First-principles data

[DFT (r2SCAN)] Dy3O4F in R-3m: shear modulus μ = 60 GPa, elastic modulus (E) = 159 GPa
[anisotropic Eliashberg theory in r²SCAN] trigonal ZrNbC2 in P-3m1, spin-orbit: if heavy: Tc (anisotropic Eliashberg, r2SCAN, any SOC correction included) = 9.7 K
[DFT (r2SCAN)] Ca3SnO2 in P63/mmc: magnetic moment per atom = 0.00 μB per atom
[DFT (r2SCAN)] HgCdTeSe in R3m: density = 6.69 g/cm^3, ΔE vs. competing phases = 42 meV per atom, D(EF) = 0.00 per eV per atom